ordered In<sub>0.5</sub>Al<sub>0.5</sub>SiS<sub>3</sub> (I4/mcm, tetragonal)
functional: derived from the RPA on formation and cohesion (on r2SCAN's orbitals)
E<sub>form</sub>(RPA) normalised by the number of S atoms: -1.46 eV